With r²SCAN, we obtain for Sc₁₂Ni₅Bi [Immm, no. 71] an occupation n_6p per Bi atom of 4.1 and a mean energy of the filled bismuth 6p states measured from the Fermi level of -3.40 eV. Calculations on TmFe₄Ge₂ [Pnnm, no. 58] with r²SCAN yield an occupation n_4p per Ge atom of 3.3 and a mean energy of the filled germanium 4p states measured from the Fermi level of -3.57 eV. Calculations on CaSeO₄ [P6₄22, no. 181] with r²SCAN yield an occupation n_4p per Se atom of 1.4, a barycentre of the filled part of the Se 4p band referenced to the valence band edge Ev of -5.07 eV, an occupation n_2p per O atom of 5.0 and a barycentre of the filled part of the O 2p band referenced to the valence band edge Ev of -1.98 eV. With r²SCAN, we obtain for MgNi₃In₂ [P6/mmm, no. 191] an occupation n_3d per Ni atom of 9.0, a mean energy of the filled nickel 3d states measured from the Fermi level of -1.63 eV, an occupation n_5s per In atom of 1.2, a mean energy of the filled indium 5s states measured from the Fermi level of -5.97 eV, an occupation n_5p per In atom of 2.5 and a mean energy of the filled indium 5p states measured from the Fermi level of -3.31 eV.